Within PBE, TiReB (Cmcm, no. 63) is found to have an enthalpy of formation of -0.70 eV per atom.

Within r2SCAN, Y2U2S3 (R-3m, no. 166) is found to have a B0 of 123 GPa.

Rb4Cr3O11 (Cm) was studied in r2SCAN, where its computed band gap Eg equals 2.03 eV.

Within r2SCAN, MnNiGa (P-62m, no. 189) is found to have a highest magnetic moment on any atom of 3.74 μB, a saturation magnetic polarisation Js of 1.16 T, an abs((N_↑ − N_↓)/(N_↑ + N_↓)) at EF of 47 % and an energy gain of the FM state over the most stable alternative spin configuration of 89 meV per magnetic atom.